gas-phase dissociative electron attachment e⁻ + AlMe2(NH2) → AlMe2⁻ + NH2
functional: r²SCAN-D4//ωB97X-D3(BJ)
remark: not checked against measurements
thermochemical reaction threshold ΔE(0 K): 3.72 eV

SnF₃(CO)⁺ + F + 2e⁻ channel in electron ionization of gaseous SnF₄(CO)
functional: r²SCAN-D4//ωB97X-D3(BJ)
remark: not checked against measurements
thermochemical reaction threshold ΔE(0 K): 13.46 eV

the gas-phase dissociative ionization e⁻ + SnMe2(OH)2 → SnMe2(OH) + OH⁺ + 2 e⁻
functional: ωB97M-V//ωB97X-D3(BJ)
remark: not checked against measurements
thermochemical reaction threshold ΔE(0 K): 17.02 eV

the gas-phase ion-pair formation e⁻ + YOCl → YCl⁺ + O⁻ + e⁻
functional: r²SCAN-D4//ωB97X-D3(BJ)
remark: not checked against measurements
thermochemical reaction threshold ΔE(0 K): 11.83 eV

polar dissociation of an isolated TiO(OH)₂ molecule to TiO(OH)⁺ and OH⁻ by electron impact
functional: ωB97M-V//ωB97X-D3(BJ)
remark: not checked against measurements
thermochemical reaction threshold ΔE(0 K): 10.68 eV

gas-phase dissociative ionization e⁻ + SbH2Me → SbHMe⁺ + H + 2 e⁻
functional: PBE0-D3(BJ)//ωB97X-D3(BJ)
remark: not checked against measurements
thermochemical reaction threshold ΔE(0 K): 10.77 eV

reaction C₄H₂(g) + e⁻ → CHCC⁻(g) + CH(g), parent molecule: butadiyne
functional: B2GP-PLYP-D3(BJ)//ωB97X-D3(BJ)
remark: not checked against measurements; a ground state's spin is unsure
thermochemical reaction threshold ΔE(0 K): 7.05 eV

gas-phase dissociative ionization e⁻ + MoCpMe → MoMe⁺ + Cp + 2 e⁻
functional: r²SCAN-D4//ωB97X-D3(BJ)
remark: not checked against measurements
thermochemical reaction threshold ΔE(0 K): 10.52 eV

the gas-phase dissociative ionization e⁻ + SiH(NMe2) → SiH⁺ + NMe2 + 2 e⁻
functional: B2GP-PLYP-D3(BJ)//ωB97X-D3(BJ)
remark: not checked against measurements
thermochemical reaction threshold ΔE(0 K): 11.94 eV

H⁻ production by DEA to gas-phase GeHI₂ with GeI₂ as the neutral fragment
functional: PBE0-D3(BJ)//ωB97X-D3(BJ)
remark: not checked against measurements
thermochemical reaction threshold ΔE(0 K): 0.90 eV

O-loss channel forming OsF₂⁻ in DEA to gaseous OsOF₂
functional: PBE0-D3(BJ)//ωB97X-D3(BJ)
remark: not checked against measurements
thermochemical reaction threshold ΔE(0 K): 3.12 eV

gas-phase dissociative electron attachment e⁻ + Mo(NtBu)Br2 → MoBr2⁻ + NtBu
functional: PBE0-D3(BJ)//ωB97X-D3(BJ)
remark: not checked against measurements
thermochemical reaction threshold ΔE(0 K): 2.20 eV